Simulation summary

HSE06 on r²SCAN geometries run on non-crystalline InGaZnO₄, O atom (neighbours Ga at 1.95 Å (which has 5 O), Zn at 2.01 Å (5 O), Zn at 2.06 Å (3 O), Zn at 2.07 Å (4 O), In at 2.42 Å (6 O); 2.46 Å from the defect) at an O vacancy holding two H (charge +1; as two H on metals; the missing O was bonded to 1 Ga and 3 Zn; nearest metals Zn at 1.8 Å, Zn at 1.9 Å, Zn at 2.6 Å, Ga at 3.1 Å and In at 3.4 Å) (remark: a learned potential made the glass; the structure isn't a minimum in HSE06; this form is never the stable one in HSE06) finished: ¹⁷O a_iso = -32.3 MHz, smallest-magnitude principal value of the ¹⁷O hyperfine tensor = -10.1 MHz, principal ¹⁷O hyperfine coupling constant of intermediate magnitude = -10.5 MHz, ¹⁷O hyperfine principal value (largest in magnitude) = -76.2 MHz
HSE06 on r²SCAN geometries run on In-Ga-Zn oxide (amorphous, 2:1:1 metal atomic ratio), O atom (neighbours Zn at 1.96 Å (which has 5 O), Zn at 1.96 Å (4 O), In at 2.18 Å (6 O), In at 2.33 Å (5 O); 2.32 Å from the defect) at interstitial H (charge 0; as H on metal; nearest metals Zn at 1.7 Å, In at 2.1 Å, Zn at 2.6 Å, In at 2.8 Å and In at 3.0 Å) (remark: a learned potential made the glass; the structure isn't a minimum in HSE06; this form is never the stable one in HSE06) finished: ¹⁷O a_iso = -27.7 MHz, smallest-magnitude principal value of the ¹⁷O hyperfine tensor = -1.7 MHz, principal ¹⁷O hyperfine coupling constant of intermediate magnitude = -1.9 MHz, ¹⁷O hyperfine principal value (largest in magnitude) = -79.5 MHz